HSE06 on r2SCAN geometries gives a recoiling As atom in aluminium arsenide (F-43m, cubic) (144-atom simulation box at 0 K, one trajectory at recoil energy 32.6 eV, 4 bonded Al neighbours, knock-on direction tilted approx. 3° from [110] and 33° from the direction towards one of them, As atom 4.0 Å forward along the recoil axis and 0.2 Å off it) (remark: not checked against measurements) an excess energy of the relaxed damaged cell over the undamaged cell of 5.85 eV.
HSE06 on r2SCAN geometries predicts that an In atom (neighbours O at 2.11, 2.12, 2.15 and 2.16 Å; nearest metal Zn at 3.27 Å; 2.12 Å from the defect) with the most spin in its sphere at an O vacancy holding one H (charge 0; as H on metal; the missing O was bonded to 3 In; nearest metals In at 2.0 Å, In at 2.1 Å, In at 2.1 Å, Ga at 3.5 Å and In at 3.8 Å) in a-InGaZnO (In:Ga:Zn = 3:1:1) (remark: a learned potential made the glass; it may ionize in a larger cell; this form is never the stable one in HSE06) has a s-projected atomic spin population (PAW sphere) of 0.174 electrons, a p spin population ρp inside the atom's PAW sphere of 0.070 electrons and a d component of the site-projected spin magnetisation (PAW sphere) of 0.011 electrons.
HSE gives Fe on Ga's site next to In on Ga's site in wurtzite GaN (P63mc) (charge 0, spin 5/2, about Cs symmetry, nucleus: Ga with 4 N at 1.93 to 1.96 Å, 3.22 Å from the atom with the most spin, mean of 2 alike) (remark: the isotropic part lacks core polarization) an isotropic hf interaction constant a of ⁶⁹Ga of 5.27 MHz and an anisotropic part (A∥ − a_iso)/2 of the ⁶⁹Ga hyperfine interaction of 1.16 MHz.
rev-vdW-DF2 gives one rhodium atom incorporated on the ruthenium sublattice of RuAl at 2.1 Å below the Al/Ru-terminated (110) face a z(Rh) − z(top atoms of clean surface) of -2.13 Å, a Δr(Rh) relative to the lattice site of 0.02 Å, a distance from the rhodium atom to its nearest aluminum neighbor of 2.58 Å, a distance from the rhodium atom to its nearest ruthenium neighbor of 2.98 Å, a q_Bader(Rh) of -1.78 e and a maximum displacement of the host atoms of 0.02 Å.